DFT results

Crystal  Space group  Case  Functional  Result
Al3InP4  I-42m, no. 121  -  PBE+D3(BJ)  atomic volume 21 Å^3/atom
Ti2O  -  (10-10)-oriented film, around 10 Å in thickness  PBEsol+U  workfunction 3.8 eV